First-principles data

1. Nb3CrC4 (space group Pm-3m, No. 221), (001) plane strained biaxially by +2%: AM05 volume per atom 11.0 Å³ per atom
2. Cu3Au2Sn (space group C2/m), -1% biaxial strain in the (010) plane: PBEsol volume per atom 15.2 Å³ per atom
3. Li2PbGeTeS2Se (space group Cm, No. 8): r2SCAN volume per atom 23.8 Å³ per atom
4. Mg2CdZnSe4 (space group Amm2, No. 38): PBEsol volume per atom 25.6 Å³ per atom
5. Ti2GeSi (space group Amm2, No. 38): r2SCAN volume per atom 17.5 Å³ per atom
6. AlB4P4Sb (space group Imm2, No. 44): PBEsol volume per atom 14.3 Å³ per atom
7. Ge5Si3 (space group Pm, No. 6), (001) plane strained biaxially by +2.4%: r2SCAN volume per atom 22.5 Å³ per atom
8. Ba2AgAuP2 (space group P-6m2, No. 187): PBEsol volume per atom 24.9 Å³ per atom